Calculations on Sr3Al2As3P [C2] with HSE06 (remark: doubtful: it includes the strain energy of another functional's geometry) yield an energy of mixing from Sr3Al2P4 and Sr3Al2As4 in the C2/c structure of -6.762 meV/atom.